CoCr2B2 in P4/mbm by r2SCAN+rVV10 -> electronic DOS in a window of about ±0.2 eV centered on the Fermi energy 0.507 states/eV per atom, spin polarization around the Fermi energy 44.23 %, maximum spin magnetic moment on a single atom 1.733 μ_B
AlRu2Ce2, (010) slab, about 10 Å thick, with lutetium in place of the outermost cerium by HSE12s (remark: doubtful: the cells may differ in a second way, such as a distortion that only some of them made, so their differences needn't come from the stated change) -> electronic DOS in a window of about ±0.2 eV centered on the Fermi energy 0.544 states/eV per atom
Al3AgNi(11-20) slab in R3m, film thickness 4.2 Å by GGA-PBEsol (remark: doubtful: this method may have relaxed the cell to another structure than the given one) -> electronic DOS in a window of about ±0.2 eV centered on the Fermi energy 0.814 states/eV per atom
RuCoYGe2(100) slab in I-4m2, film thickness 8.1 Å by GGA-PBEsol -> electronic DOS in a window of about ±0.2 eV centered on the Fermi energy 0.783 states/eV per atom